Calculated properties

With r2SCAN, we obtain for La3Au4Ga4 (Immm) a theoretical E_gap with SO coupling of 0.00 eV. Calculations on CaAgScS3 (Cmcm) with r2SCAN yield a mean Bader charge on silver atoms of 0.21 e, a mean Bader charge on calcium atoms of 1.56 e, a mean Bader charge on scandium atoms of 1.87 e and a mean Bader charge on sulfur atoms of -1.21 e. Calculations on Y3Mg3Zn2Ga (P-62m, No. 189) with r2SCAN yield a reflectivity at 450 nm of 58 %, a reflectivity at 550 nm of 62 %, a reflectivity at 633 nm of 62 % and a reflectivity at 650 nm of 62 %. With r2SCAN, we obtain for Mg4In2Sn3 (P-1, No. 2) a C44 of 12.4 GPa, a C55 of 18.6 GPa, a C66 of 18.0 GPa, a C14 of -0.2 GPa, a C15 of -0.6 GPa and a C16 of -0.4 GPa. With r2SCAN+rVV10, we obtain for K4HgP2 (R-3m, No. 166) a C11 of 33.6 GPa, a C12 of 11.8 GPa, a C13 of 9.2 GPa, a C33 of 47.2 GPa, a C44 of 5.8 GPa and a C14 of -1.5 GPa. Calculations on BaSeO4 (I41/a, No. 88) with r2SCAN yield a distance to the convex hull of 23 meV atom⁻¹, an energy of cohesion of 4.51 eV per atom and a volumetric mass density of 4.88 g/cc. With r2SCAN, we obtain for Zr2CoAl3 (P63/mmc, No. 194) a cell volume per atom of 17 Å3/atom. With r2SCAN+U shifted to the HSE06 gap, we obtain for Bi3V16O32 (P1, No. 1) a 589 nm refractive index along an indicatrix axis inclined at 45° to b of 2.24, a RI at 589 nm (vibration direction 30° from a) of 2.45 and a principal index of refraction at λ = 589 nm with vibration direction 46° from c of 2.73. With r2SCAN+rVV10, we obtain for C11H10Cu2I2N2S (P-1, No. 2) a m* of holes at 8° from the c-axis of 7.4 m₀, a hole effective mass m_h* at 11° from [010] of 12 m₀ and a m_h at 3° to the (100) plane normal of 26 m₀. With r2SCAN+rVV10, we obtain for Na3Nd2SbSe6 (C2/m) a Sb-site V_zz of -2.68 ×10²¹ V/m², a Sb-site field-gradient asymmetry parameter of 0.14, a modulus of the antimony nuclear quadrupole coupling e²Qq/h of 35.2 MHz and a highest nuclear quadrupole resonance frequency of antimony of 10.5 MHz. Calculations on Y5Ga2Sb2 (Cmce) with r2SCAN+rVV10 yield a Sb 5s orbital occupancy per atom of 1.5, a Sb 5s-band center vs. E_F (occupied states) of -9.72 eV, a Sb 5p orbital occupancy per atom of 3.9 and a Sb 5p-band center vs. E_F (occupied states) of -2.89 eV. With r2SCAN, we obtain for Sr2CuIn7 (P-4m2) a ρλ figure of merit along the worst transport axis of 83.1 ×10⁻¹⁶ Ω m².